With GGA-PBEsol, we obtain for Ni2GeSi (space group Pmm2) (+1% biaxial strain in the (001) plane) a lattice parameter a of 3.192 Å, a unit-cell parameter b of 3.245 Å, a lattice parameter c of 4.723 Å, a volumetric mass density of 7.402 g/cc, a mean NN distance of 2.329 Å and a minimum distance from Ni to its nearest neighbors of 2.302 Å. With GGA-PBEsol, we obtain for Ba1 O6 Pb1 Sn2 (space group P4/mmm) an E_form of -1.90 eV per atom.